Calculations on the gas-phase reaction PH2(vinyl) → PH2 + vinyl with PBE0-D3(BJ) (remark: not checked against measurements) yield a bond dissociation enthalpy at 298 K of 332.3 kJ/mol and a reaction entropy at 298 K and 1 bar of 166 J/(mol K).
With PBE0-D3(BJ), we obtain for the gas-phase reaction V(SiMe3)4 → V(SiMe3)3 + SiMe3 (remark: not checked against measurements) a bond dissociation enthalpy at 298 K of 159.1 kJ/mol and a reaction entropy at 298 K and 1 bar of 165 J/(mol K).